crystal	case	method	remark	A_iso(²⁵Mg) [MHz]	axial component b of the ²⁵Mg hyperfine tensor (A_∥ = A_iso + 2b) [MHz]
4H-SiC	Mg–Sc complex (Mg(Si)–Sc(Si)), 4H polytype, charge -1, spin 1, on the hexagonal site of Si and the quasi-cubic site of Si, about C1 symmetry, nucleus: Mg with 4 C at 2.06 to 2.14 Å, part of the defect, 2.09 Å from the atom with the most spin	DD-PBE0 on HSE06 geometries	the ground state is unsure; the isotropic part lacks core polarization	5.21	-1.50
MgO (magnesium oxide)	N–Na complex (N(O)–Na(Mg)), charge +1, spin 1/2, about Cs symmetry, nucleus: Mg with 6 O at 2.04 to 2.26 Å, 3.01 Å from the atom with the most spin, mean of 2 alike	DD-PBE0 on HSE06 geometries	this charge is never the stable one; the isotropic part lacks core polarization	-1.62	-0.31